DFT results

(100)-oriented LiF surface, reaction Li* + F* + Hdmae(g) → Li(dmae)* + HF(g) (dmae = 2-dimethylaminoethoxide) at a top Li atom (originally bonded to 5 F), cell area 1.18 nm² by HSE06-D3(BJ)//r2SCAN+rVV10 (remark: not checked against measurements) → ΔE_rxn for the ligand-uptake step 0.43 eV
reaction Si2Cl6* → 2 SiCl3* on Si-terminated CoSi2(111) precovered with 2.7 Me-amd per nm², 1.49 nm² cell, Me-amd: N,N'-dimethylacetamidinate by harmonic transition-state theory on rev-vdW-DF2 (remark: this method missed its lab check on clean surfaces' barriers; the layer has a lower arrangement that the search missed; the barrier may be too low, as DFT didn't follow the whole path; may be too fast, as any rise to the separated fragments isn't counted) → decadic logarithm of the forward rate coefficient in s⁻¹ at 200 °C 6.3, decadic logarithm of the forward rate coefficient in s⁻¹ at 300 °C 7.7, decadic logarithm of the forward rate coefficient in s⁻¹ at 400 °C 8.6, log10(reaction probability per collision from the gas) at 300 °C, site blocking by the layer ignored -4.4
reaction Al(EtCp)I2* → AlI2* + (EtCp)* on Al/Ir-terminated IrAl(110) by harmonic transition-state theory on rev-vdW-DF2 (remark: this method missed its lab check on barriers; an adsorbate's ring lies on the surface, and has nearly left its metal; further bonds break past the saddle) → decadic logarithm of the forward rate coefficient in s⁻¹ at 200 °C 5.9, decadic logarithm of the forward rate coefficient in s⁻¹ at 300 °C 7.2, decadic logarithm of the forward rate coefficient in s⁻¹ at 400 °C 8.1
zirconium(IV) silicate (I4₁/amd), phosphorus-fluorine pair (P_Si–F_O), charge -1, spin 1/2, about C1 symmetry, nucleus: O with 1 P at 1.65 Å and 2 Zr at 2.18 to 2.24 Å, 4.21 Å from the atom with the most spin by HSE06 (remark: this charge is never the stable one) → ¹⁷O Fermi contact term -22.5 MHz, ¹⁷O anisotropic HFCC A_aniso (A∥ = A_iso + 2A_aniso) -1.92 MHz, eQV_zz/h at the ¹⁷O nucleus -4.87 MHz, electric field gradient asymmetry parameter 0.64, site spin magnetisation (Voronoi-cell integration) 0.014 electrons, PAW-sphere s spin population of the atom 0.002 electrons
bixbyite diindium trioxide, tin-magnesium pair (Sn_In–Mg_In), charge 0, on the In site with 6 O at 2.13 to 2.23 Å and the In site with 6 O at 2.18 Å, atom: O with 1 Sn at 2.07 Å, 2 In at 2.15 to 2.23 Å and 1 Mg at 2.30 Å, 2.1 Å from the defect by r²SCAN → ground-state Bader charge of O -1.33 e, change in O Bader charge relative to the perfect crystal -0.04 e
pristine β-Si₃N₄(0001), C atom (in C4F5; bonded to F and 2 C; one of 2 alike) of reacted octafluorocyclobutane (split into C4F5 (on N and Si) and 3 × F (on Si)), areal coverage of 0.67 per square nanometer by HSE06 ΔSCF on r2SCAN+rVV10 geometries (remark: its lab check passed, but had no case like this; the surface is metastable, as it has a lower form; other products may be lower; less sure, as electrons probably drifted into a level that the hole pulls down) → C 1s BE (vs. E_vac of the adsorbate-free surface, one-point calibration to experiment) 294.05 eV
GaN/Si₃N₄ heterostructure formed on the polar surfaces of GaN, N atom (bonded to 1 N at 1.64 Å, 2 Si at 1.78 to 1.82 Å and 1 Ga at 2.06 Å; 2.7 Å from the defect's centre; 1.3 Å into the amorphous Si3N4 from the interface at the Ga face (0001) of GaN) at an N dangling bond (backed by two Si and one Ga) (charge +1; 1.3 Å into the amorphous Si3N4 from the interface at the Ga face (0001) of GaN) in a stack by HSE06 (remark: one small model of the interface; includes a wider rearrangement of the stack) → ground-state intrinsic atomic orbital (IAO) charge on the nitrogen atom -0.71 e
amorphous InGaO_x (In/Ga = 1/2), O atom (bonded to 3 Ga; 2.31 Å from the defect) at an O vacancy holding two H (charge 0; as two H on metals; the missing O was bonded to 2 Ga; nearest metals Ga at 1.7 Å, Ga at 1.9 Å, Ga at 2.6 Å, In at 3.4 Å and In at 3.5 Å) by LAK on r2SCAN geometries (remark: such values missed their lab check; a learned potential made the glass; includes a lasting rearrangement of the glass) → electric quadrupole coupling constant C_Q of the O-17 nucleus 4.43 MHz
gas-phase ligand exchange Ru(acac)2(CO)2 + SiH(CH3)3 → RuH(acac)(CO)2 + Si(CH3)3(OC(CH3)(CHC(CH3)(O))), acac: acetylacetonate by ωB97X-D3(BJ) → Ru-H bond length in the first product (bond formed by the reaction) 1.54 Å, first-product Mayer bond order for the newly created Ru–H bond 0.95, q_Ru (Hirshfeld, product 1) 0.36 e, Si–O internuclear separation for the new bond in the second-listed product 1.68 Å, Mayer bond order (MBO) of the newly formed Si–O bond in the second product 1.01, Hirshfeld partial charge q(Si) in the second product 0.45 e
4H-carborundum, vanadium substituting for silicon paired with magnesium substituting for silicon, 4H polytype, charge +1, spin 1, on the hexagonal site of Si and the quasi-cubic site of Si, about Cs symmetry, nucleus: C with 3 Si at 1.85 to 1.86 Å and 1 Mg at 2.16 Å, 3.41 Å from the atom with the most spin by r2SCAN on HSE06 geometries (remark: in a test radical the isotropic part was over 25% off the all-electron value) → carbon-13 contact hyperfine coupling 26.4 MHz, b(¹³C) (where A∥ = a + 2b) 15.3 MHz
acac dissociation from adsorbed Ir(acac)(CO)₂ into Ir(CO)₂* + acac* on Al-precovered Ir(211) (4.4 Al/nm²), 1.82 nm² cell, acac: acetylacetonate by harmonic transition-state theory on RPBE//rev-vdW-DF2 (remark: an adsorbed state may be short-lived; no saddle, as the path falls straight to the products; may be too fast, as any rise to the separated fragments isn't counted) → decadic logarithm of the forward rate coefficient in s⁻¹ at 200 °C 8.4, decadic logarithm of the forward rate coefficient in s⁻¹ at 300 °C 8.9, decadic logarithm of the forward rate coefficient in s⁻¹ at 400 °C 9.3
amorphous InGaO_x (In/Ga = 1/5), In atom (bonded to 5 O; 2.32 Å from the defect) at an O vacancy holding two H (charge +2; as one H on metal and a hydroxyl; the missing O was bonded to 1 In and 2 Ga; nearest metals Ga at 1.8 Å, Ga at 1.9 Å, In at 2.3 Å, Ga at 3.1 Å and Ga at 3.3 Å) by LAK on r2SCAN geometries (remark: such values missed their lab check, which had only other elements; a learned potential made the glass) → ¹¹⁵In quadrupolar coupling constant C_Q -114 MHz
clean monoclinic ZrO₂(1̄11), ordered monolayer of the phosphonic acid C11H26NO3P (R-PO(OH)2 → RPO3H* + H*, R = 11-aminoundecyl, H* on a surface anion), molecular coverage 4.51 nm⁻², 2 per periodic cell by rev-vdW-DF2 (remark: not checked against measurements; a proton has passed between the heads, so the equation gives their average form) → per-molecule reaction energy ΔE_r (from the uncoated surface and gaseous reactant, ΔE_r < 0 favorable) -3.44 eV, reaction energy per unit area relative to the uncoated surface and gas-phase molecules (negative = favorable) -15.5 eV/nm²
bare cubic TaN(100), distorted, N atom (bonded to H and 2 C, and to Ta of the surface) of intact adsorbed pyrrole, coverage 0.65 per nm² by RPBE ΔSCF on r2SCAN+rVV10 geometries (remark: its lab check passed, but had no case like this; the thin slab distorts; the surface is metastable, as it has a lower form; the slab is probably too thin, so it may be 0.4 eV off) → BE(N 1s) relative to the Fermi edge with single-line experimental calibration 400.00 eV, XPS chemical shift of N 1s from the substrate component 1.55 eV
a parallel bilayer of GaS sliding from AbbA BccB to AbbA CaaC stacking, under a vertical pressure of 4 GPa, sites lettered from the bottom, anions in capitals by r2SCAN+rVV10 (remark: this method missed its lab check) → shear domain wall thickness in the FK model 2.56 nm
Sn single atom on defective free-standing 1H-WSe₂ monolayer with a four-atom vacancy (1 W + 3 neighbouring Se) cut from the upper side by r2SCAN+rVV10 (remark: this method missed its lab check) → energy at the most stable site relative to bulk Sn 0.23 eV
H-capped Si(110) (one H per top Si) after extra H uptake of 3.2 per nm², recoil ejection of SiH3 from the surface, SiH₃ group with 1 Si–Si back-bond and its Si at 0.91 Å below the outermost atom, launched as a whole with 4.1 eV along the outward normal, 1.25 nm² surface cell, T = 0 K, single trajectory by r2SCAN molecular dynamics → net potential-energy increase ΔE_p after 11.77 fs 0.68 eV, net potential-energy increase ΔE_p after 22.05 fs 1.38 eV, net potential-energy increase ΔE_p after 37.46 fs 2.18 eV, net potential-energy increase ΔE_p after 55.54 fs 2.90 eV, net potential-energy increase ΔE_p after 79.74 fs 3.33 eV
C₂H₆ adsorbed on Ge(100)-(2×1) with one OH and one H per dimer, all OH on the same side of the row, coverage 0.78 × 10¹⁴ cm⁻², molecular state by rev-vdW-DF2//r2SCAN+rVV10 (remark: not checked against measurements) → E_ads (negative for stable adsorption) -0.20 eV
N₂O(ads) → NO(ads) + N(ads) on Rh(111) at an O precoverage of 9.9 nm⁻², A = 1.01 nm² by harmonic transition-state theory on rev-vdW-DF2 (remark: this method missed its lab check on clean surfaces' barriers; the barrier may be far too high, as the path may not begin at the reactant's lowest pose; the layer rearranges into a higher form than its reference, and a lower one may exist; the search may have missed a lower arrangement of the layer; the saddle is mainly another motion than the bond's breaking) → decadic logarithm of the forward rate coefficient in s⁻¹ at 200 °C -4.4, decadic logarithm of the forward rate coefficient in s⁻¹ at 300 °C -1.8, decadic logarithm of the forward rate coefficient in s⁻¹ at 400 °C 0.1, log10(reaction probability per collision from the gas) at 300 °C, site blocking by the layer ignored -14.2
low-cristobalite SiO₂(101) (single-silanol coverage: 4.9 nm⁻²), band of the C-H stretch of CH3 bonded to N (2 modes per cell) at the reacting site after the step O-HfCl3* + Me2NNH2 → O-HfCl2(NHNMe2)* + HCl (earlier: HfCl4 binds at O-H and loses Cl as HCl), simulation cell of 1.6 nm² by r2SCAN+rVV10 (remark: such values missed their lab check in r2SCAN+rVV10; the product may have lower forms) → intensity-weighted average harmonic wavenumber 3097 cm⁻¹, anharmonic vibrational frequency in the Morse approximation 2972 cm⁻¹, harmonic vibrational frequency upon H-to-D isotopic substitution 2288 cm⁻¹
outward diffusion of hydrogen at the Al-terminated γ-TiAl(110) surface, indices of the four-atom cell, the most weakly bound atom of an adsorbed layer of 10.2 H atoms/nm² (7 per cell), with the others left on the surface, from its most stable site up to 2.15 Å deep to that on the surface, no tunneling by r2SCAN+rVV10 + harmonic transition-state theory on rescaled rev-vdW-DF2 geometries and vibrations (remark: not checked against measurements; the slab may have a lower magnetic state; rough, as the saddle is mainly a motion of other atoms) → decimal logarithm of the rate constant k in reciprocal seconds at 200 °C 4.0, decimal logarithm of the rate constant k in reciprocal seconds at 300 °C 5.5, decimal logarithm of the rate constant k in reciprocal seconds at 400 °C 6.6
Zn at the coincidence interface of Mo(110) with Ti(0001), substituting on the most open Mo site, one solute atom per 1.05 nm², matched at 15:14 surface cells, rotated by 0.4°, Ti strained by 1.4% and -0.6% by r²SCAN (remark: not checked against measurements; an idealized interface, with no sites tried inside the Ti; the partner has distorted; may depend strongly on the coverage) → segregation energy relative to a substitutional site in bulk Mo (negative = favorable segregation) -0.19 eV
tungsten monocarbide (P6̄m2), WC-type crystal, [1̄1̄23] shear loading on (112̄2), cell otherwise free to relax by r²SCAN → shortest W–C bond length at peak stress among bonds present in the unstrained crystal 2.16 Å, longest W-C distance at maximum stress among pairs that are neighbours in the undeformed lattice 2.36 Å
aqueous cleavage of the Si-Si bond of SiH₃-SiH₃ (a cluster model of silicon) by F⁻, 4 added explicit waters, c(etchant) = 1 mol/L, along the associative path by PBE0-D3(BJ)/SMD//B3LYP-D4 (remark: this method missed its lab check) → relative free energy of the product complex (PC) at 25 °C, with the sum of the isolated reactants set to zero -18.7 kJ/mol